{"compound": "amorphous Ga-Zn oxide (Ga:Zn = 2:1)", "system": "O atom (neighbours Ga at 1.97 Å (which has 4 O), Zn at 1.97 Å (4 O), Zn at 2.10 Å (4 O), Zn at 2.11 Å (4 O); 3.89 Å from the defect) at an O vacancy (charge 0; the missing O was bonded to 3 Ga; nearest metals Ga at 1.6 Å, Ga at 1.7 Å, Zn at 3.4 Å, Zn at 3.4 Å and Ga at 3.5 Å), 1 eV broadening, energy scale calibrated to ZnO's measured peak", "method": "r²SCAN with a full core hole", "remark": "not checked against measurements; a learned potential made the glass; includes a lasting rearrangement of the glass", "σ_peak (O K-edge absorption, 1st of 2 peaks) [Mb]": 1.62, "O K-edge XAS peak cross-section (peak 2 of 2) [Mb]": 0.46}
{"compound": "amorphous InGaZnO4 of low density (5.24 g/cm³)", "system": "O atom (neighbours Zn at 1.89 Å (which has 3 O), In at 2.11 Å (5 O), In at 2.17 Å (5 O); 2.7 Å from the defect) at an O vacancy (charge 0; the missing O was bonded to 2 Ga and 1 Zn; nearest metals Ga at 1.4 Å, Ga at 1.6 Å, Zn at 2.2 Å, Ga at 3.3 Å and In at 3.3 Å), 1 eV broadening, energy scale calibrated to ZnO's measured peak", "method": "LAK with a full core hole on r²SCAN geometries", "remark": "not checked against measurements; a learned potential made the glass", "σ_peak (O K-edge absorption, 1st of 2 peaks) [Mb]": 1.19, "O K-edge XAS peak cross-section (peak 2 of 2) [Mb]": 0.60}
{"compound": "amorphous In-Zn mixed oxide with a molar In-to-Zn ratio of 5:1", "system": "O atom (neighbours In at 2.14 Å (which has 6 O), In at 2.16 Å (5 O), In at 2.16 Å (6 O), In at 2.32 Å (6 O)), non-defective cell, melt-quench realization 1, spectrum broadened by 1 eV, photon energies calibrated using the experimental ZnO peak", "method": "r²SCAN with half a core hole", "remark": "not checked against measurements; a learned potential made the glass", "σ_peak (O K-edge absorption, 1st of 3 peaks) [Mb]": 1.13, "O K-edge XAS peak cross-section (peak 2 of 3) [Mb]": 0.78, "O K-edge XAS peak height (absolute cross section, 3rd of 3 peaks) [Mb]": 0.95}